At the HSE06 on r2SCAN geometries level, SiGe (F-43m) with Ga on 3.7% of the Si sites (8.7×10²⁰ cm⁻³) (ordered alloy, periodic array of neutral dopants, at the undoped r2SCAN lattice, no spin-orbit coupling) (remark: not checked against measurements) shows a Fermi level below the valence band edge of 0.334 eV and a Fermi level below the conduction band edge of 1.315 eV.